Computed values

formula; space group; case; functional; remark; result
dissociation of adsorbed C2H6 into adsorbed C2H5 and H on Mo(321); -; -; rev-vdW-DF2; -; "C-H separation at the saddle point for the dissociating bond 1.38 Å; rigid-slab imaginary frequency at the first-order saddle point, given as a positive number 765 1/cm; net charge on the adsorbate at the saddle point (Bader partitioning) -0.27 e; ZPE correction to E_a,fwd -0.15 eV"
S diffusion toward the bulk at the tetragonal MoSi2(112) surface with Si termination; -; 1.2 S atoms/nm², from its most stable site on the surface to that up to 2.15 Å deep; rev-vdW-DF2; "not checked against measurements; rough, as the saddle is mainly a motion of other atoms; the saddle leads to a state with a displaced host atom"; "shift in activation energy due to zero-point vibrations 0 eV; ν_0(300 °C) 3.5e+12 s⁻¹"
Rh/N/Rh sandwich with fcc (001) leads and an N coverage of 6.9 atoms/nm²; -; listed from the bottom up, close-packed rows parallel; r2SCAN meta-GGA; "this method missed its lab check; an idealized interface; it has moments that may be an artifact"; work of separation along the weakest cleavage plane 3.29 J/m²
AlSb; F-43m, cubic; 3-layer microtwin on (111), both faces together, repeated every 54 Å; TASK on r2SCAN geometries; not checked against measurements; computed band gap of the unfaulted crystal 2.155 eV
non-crystalline SiO2 with 4.1 surface OH groups per square nanometer; -; "reaction [C2H3O2]* + Mo(NtBu)2(NMe2)2 → NMe2* + [C2H3O2]Mo(NtBu)2(NMe2) (Mo(NtBu)2(NMe2)2 = bis(tert-butylimido)bis(dimethylamido)molybdenum) at a full inhibitor layer of acetic acid (bound by AcOH + OH* → C2H3O2* + H2O; 3.4 per nm²), less one molecule per cell,, 1.45 nm² cell"; rev-vdW-DF2//r2SCAN+rVV10; "not checked against measurements; one patch of a glass that a learned potential made; the separated products may be too high; the slab has a lower form"; overall energy change of reaction from isolated reactants to isolated products -0.02 eV
V_O in a-InGaZnO4; -; 168-atom sample no. 2, Fermi level at the conduction band minimum, against ½O2; r2SCAN meta-GGA; "a learned potential made the glass; not checked against measurements"; "formation energy at the most stable site in charge state +2 1.93 eV; formation energy at the most stable site in charge state 0 2.94 eV"
non-crystalline Al2O3 with 7.2 surface OH groups per square nanometer; -; "reaction Mo(CO)6 → Mo(CO)5* + CO at a full inhibitor layer of ethanethiol (bound by EtSH + OH* → C2H5S* + H2O; 4.5 per nm²), 1.11 nm² cell, gas at 10 Pa"; transition-state theory on r2SCAN+rVV10; "not checked against measurements; from a constrained structure, not a true saddle; one patch of a glass that a learned potential made; the slab has a lower form; with estimated vibrations"; "log10 of the pre-exponential factor for the reaction from the adsorbed state in s⁻¹ at 250 °C 12.8; log10 of the forward rate constant from the adsorbed state (s⁻¹) at 250 °C -14.5"
ZnO(0001) (wurtzite, hydroxylated, 5.6 bridging OH/nm²); -; "surface Zn atom (bonded to 5 O; 1.1 Å below the surface's top heavy atom; one of 6 alike)"; HSE06 ΔSCF on r2SCAN+rVV10 geometries; "the slab has an unscreened polarization field; the slab's own field lowers the top's lines by roughly 0.2 eV against the substrate's"; ΔE_B(Zn 2p3/2) relative to the substrate line 0.55 eV
protolytic elimination of H2 from GeH4 + HCOOH to form GeH3OCHO in the gas phase; -; -; CCSD(T)//ωB97X-D3(BJ); -; reaction enthalpy ΔH_r (298 K) -25.3 kJ mol⁻¹
magnesium–lanthanum neutral-atom pair in isolation; -; lowest electronic state found, head-on collision, by centre-of-mass energy; scalar-relativistic MP2; not checked against measurements; classical turning point at 3000 eV 0.3627 Å
gaseous Sn(OtBu)2; -; -; PBE0-D3(BJ); -; "shortest centre–ligand Sn–O bond length 1.964 Å; longest Sn-O bond length, centre to ligand 1.991 Å; intrinsic atomic orbital charge on the central Sn 0.92 e; Bader partial charge on the Sn centre 1.30 e"
H interstitial near the amorphous SiO2/amorphous InGaZnO4 interface; -; 0.6 Å into the amorphous InGaZnO4 from interface 2, bonded to 1 O at charge +1, bonded to 1 O at charge -1; HSE06 hybrid DFT; "one site in one model; its depth differs with its charge"; "net spin magnetic moment in charge state +1 0.00 μ_B; shortest bond distance from the H atom, to a neighbouring O, charge state +1 0.966 Å; partial charge of the hydrogen atom from intrinsic atomic orbitals, charge state +1 0.38 e"
isolated system of two neutral calcium atoms; -; lowest electronic state found, classical scattering by the repulsive part of the potential, by centre-of-mass energy; scalar-relativistic CCSD(T); "not checked against measurements; less sure, as one determinant describes the pair poorly"; "cross section for momentum transfer at an energy of 100 eV 3.72 Å²; cross section for momentum transfer at an energy of 300 eV 2.03 Å²; cross section for momentum transfer at an energy of 1000 eV 0.963 Å²; cross section for momentum transfer at an energy of 3000 eV 0.427 Å²"
Ca-doped rutile TiO2 with 1 Ca replacing Ti and 1 O vacancy per 12 formula units; -; lowest arrangement found, stress-free, space group Pm; DD-PBE0 on r2SCAN+rVV10 geometries; "not checked against measurements; the rutile cell is partly reconstructed; the rutile cell can't hold a distortion that may lower it"; computed band gap 3.40 eV
zircon-type ZrSiO4; -; hydrogen interstitial adjacent to a hydrogen interstitial, in its lowest form at each charge; DD-r2SCAN; "the pair may not be bound; not checked against measurements"; "lowest principal elastic dipole moment at charge -2 and E_F = E_v (positive sign: defect expands the lattice) 4.3 eV; second-largest principal value of the elastic dipole tensor P_ij at q = -2 with the Fermi level at the valence band edge (positive sign for expansion) 11.0 eV; largest principal value of the elastic dipole tensor in charge state -2 with the Fermi level at the VBM (positive for lattice expansion) 15.0 eV"
HfO2(001) (monoclinic, aminated, 3.8 bridging NH2 + 3.8 bridging OH per nm²); -; "surface O atom (bonded to 2 Hf, and to Hf of the adsorbate; 0.4 Å below the adsorbate-free surface's top heavy atom) beside the adsorbed product of the step N-H* + HfCl4 → N-HfCl3* + HCl, coverage 0.95 per nm²"; r2SCAN+rVV10; "the surface is metastable, as it has a lower form; the product may have lower forms"; "minimum O–Hf bond length 2.06 Å; d_max(O–Hf) 2.11 Å; d(O–Hf_ads) 2.10 Å"